Q: What does rev-vdW-DF2//r2SCAN+rVV10 give for the etch step (*O)3Si(OSi(CH3)3) + HCl(g) → (*O)3SiCl + Si(CH3)3(OH)(g) (HCl replacing OSi(CH3)3) on noncrystalline SiO$_2$ with a mixed termination of Me3SiO (2.1 per nm²) and OH (2.1 per nm²) (at the Si that starts bonded to O at 1.59, O at 1.61, O at 1.65 and O at 1.65 Å, whose 1.59 Å bond breaks, 1.45 nm² cell) (remark: r2SCAN+rVV10 missed its lab check on barriers; a higher saddle may lie on the way; one patch of a glass that a learned potential made; one site of one small amorphous model; the saddle covers only a later part of the step)?
A: The activation energy from the adsorbed state is 1.33 eV and the transition-state energy relative to the separated reactants is 0.95 eV.